Computed values

r²SCAN+rVV10 predicts that Ti-site-substituted SrTiO3 in the perovskite structure (1 Zr per 4 f.u.) ((110)-oriented film under +2% biaxial strain, space group P1, pseudocubic setting with a ≤ b) (remark: this method missed its lab check; for one orientation of the dopants; the cell is polar, so this may be a frozen ferroelectric's response; r2SCAN+rVV10 missed a lab check of how strain shifts anatase's soft mode; omits the quantum motion that keeps real SrTiO3 non-polar) has a Δε_soft/ε_ion along c of 0.31.